First-principles data

NaGaAs [C2/m], -2% biaxial strain in the (001) plane; HSE06 hybrid DFT; calculated direct gap Eg,dir 1.126 eV; ΔE vs. the undeformed cell 4.683 meV atom⁻¹; direction-averaged in-plane stress σip (positive for tension) -1.653 GPa
HfTiN2O [I4mm], -0.8% biaxial strain in the (110) plane; HSE12; calculated VBM–CBM gap 2.43 eV
Sr₂Hf₃S₈ [C2/m]; r2SCAN meta-GGA; a-axis length 14.33 Å; length of lattice vector b 7.571 Å; length of lattice vector c 6.475 Å; volumetric mass density 4.827 g/cc; mean NN distance 2.581 Å; lattice angle β of the conventional cell 108.7 degrees
PbMgC2O6 [R-3], on the lattice of BaMgC2O6; HSE06 hybrid DFT; mean NN distance 1.504 Å; avg. NN distance at the Pb site (6 neighbors) 2.651 Å